Calculated properties

The (100) surface of YRh2Ge2 (I4/mmm) (8.2 Å film) was studied in rev-vdW-DF2, where its work function φ equals 4.34 eV.
Within DFT-LDA, a C49-Si<sub>2</sub>Ti(100) slab (5.3 Å film) is found to have a work function φ of 4.58 eV. When Si2Ti (Fddd) is measured, the work function is 3.95 eV.
A thin film exposing the (001) face of AlPt (about 7 Å thick) was studied in GGA-PBEsol, where its work function φ equals 4.61 eV.
a fcc Cu(001) slab (3.6 Å film) was studied in GGA-PBEsol, where its work function φ equals 4.85 eV. When the (001) surface of Cu (Fm-3m) is measured, the work function is 4.6 eV (single crystal, (001) face).
Within GGA-PBEsol, a thin film exposing the (10-10) face of NZr (about 8 Å thick) is found to have a work function φ of 3.43 eV.
Within GGA-PBE, the (11-20) surface of CaGeSi (R3m) (11.8 Å film) is found to have a work function φ of 3.11 eV.
A sheet of Hf2Sn2Se4Te3S was studied in r²SCAN (remark: doubtful), where its work function φ equals 5.79 eV.
a Fe<sub>3</sub>Mn<sub>2</sub>(001) slab (#69) (9.9 Å film) was studied in r²SCAN, where its work function φ equals 5.02 eV.
Within PBE+D3(BJ), a CuO<sub>4</sub>Sr<sub>2</sub>(001) slab (#139) (6.2 Å film) is found to have a work function φ of 3.72 eV.
Within GGA-PBEsol, the (10-10) surface of Ta2NbP3 (P-62m) (19.7 Å film) is found to have a work function φ of 4.29 eV.
Within GGA-PBEsol, the (001) surface of TiAl2 (I41/amd) (12.1 Å film) is found to have a work function φ of 4.33 eV.
Within MS2, an Ag<sub>2</sub>F(10-10) slab (#164) (10.0 Å film) is found to have a work function φ of 4.77 eV.